DFT results

Calculations on TaTiSi<sub>2</sub> [Immm, #71] with DFT-HSE06 yield a DOS within ~0.2 eV of E<sub>F</sub> of 0.329 states/eV per atom and a Fermi velocity averaged over the Fermi surface of 7.163 10⁵ m/s.

Calculations on RuTi<sub>3</sub> [Immm, #71] (-2% biaxial strain parallel to (001)) with DFT-PBEsol yield a DOS within ~0.2 eV of E<sub>F</sub> of 1.101 states/eV per atom, a Fermi velocity averaged over the Fermi surface of 2.804 10⁵ m/s, a strain energy of 11.45 meV per atom and an average in-plane stress (tensile positive) of -6.171 GPa.

With WC, we obtain for NbTiSi [I4/mmm] (on the lattice of HfTiSi) a DOS within ~0.2 eV of E<sub>F</sub> of 0.765 states/eV per atom.

Calculations on Mn3Pb [P63/mmc] with PBEsol+SOC yield a DOS within ~0.2 eV of E<sub>F</sub> of 1.040 states/eV per atom, a largest on-site spin moment of 3.538 μB and a maximum absolute site-resolved orbital moment m<sub>orb</sub> of 0.020 μB.

Calculations on CoFeSrSi<sub>2</sub> [I-4m2, #119] (+1.5% biaxial strain parallel to (001)) with HISS yield a DOS within ~0.2 eV of E<sub>F</sub> of 0.262 states/eV per atom, a strain energy of 6.698 meV per atom and an average in-plane stress (tensile positive) of 4.204 GPa.

With DFT-PBEsol, we obtain for SnTaBa<sub>2</sub>O<sub>6</sub> [P4/mmm, #123] a DOS within ~0.2 eV of E<sub>F</sub> of 0.104 states/eV per atom.

Calculations on Zn<sub>2</sub>Pt<sub>4</sub>ScYSr<sub>2</sub> [C222, #21] with DFT (LDA) yield a DOS within ~0.2 eV of E<sub>F</sub> of 0.460 states/eV per atom.

Calculations on TiPd4 [I4/m] with LAK yield a DOS within ~0.2 eV of E<sub>F</sub> of 0.908 states/eV per atom.

With r²SCAN+rVV10, we obtain for Cu<sub>6</sub>AuGe [P-6m2, #187] a DOS within ~0.2 eV of E<sub>F</sub> of 0.314 states/eV per atom.

Calculations on Al<sub>5</sub>W [R32, #155] (+1.2% uniaxial deformation along [1-100]) with HISS yield a DOS within ~0.2 eV of E<sub>F</sub> of 0.242 states/eV per atom, a strain energy of 1.391 meV per atom and a stress along the uniaxial loading direction (positive for tension) of 2.296 GPa.

Calculations on NiRh<sub>5</sub> [P4/mmm, #123] with DFT-r2SCAN yield a DOS within ~0.2 eV of E<sub>F</sub> of 1.339 states/eV per atom.

With DFT-HSE06, we obtain for WPt2 [Cmcm] a DOS within ~0.2 eV of E<sub>F</sub> of 0.306 states/eV per atom.

Calculations on SnAgSc<sub>2</sub> [Fm-3m, #225] with DFT (LDA) yield a DOS within ~0.2 eV of E<sub>F</sub> of 1.103 states/eV per atom, a Fermi velocity averaged over the Fermi surface of 1.888 10⁵ m/s, a shear modulus (VRH average) of 30.46 GPa, a Hill-averaged Young's modulus of 82.54 GPa, an elastic modulus C<sub>11</sub> of 109.2 GPa and an elastic modulus C<sub>12</sub> of 87.66 GPa.

Calculations on VWS2Se2 [#8] (cell parameters taken from MoWS2Se2) with rVV10 yield a DOS within ~0.2 eV of E<sub>F</sub> of 0.573 states/eV per atom.

With OFR2, we obtain for BiSnBa<sub>2</sub>O<sub>6</sub> [Fm-3m, #225] a DOS within ~0.2 eV of E<sub>F</sub> of 0.109 states/eV per atom.

Calculations on AgPt<sub>2</sub>Sc [I4/mmm, #139] with vdW-DF3-opt1 yield a DOS within ~0.2 eV of E<sub>F</sub> of 0.350 states/eV per atom and a Fermi velocity averaged over the Fermi surface of 6.138 10⁵ m/s.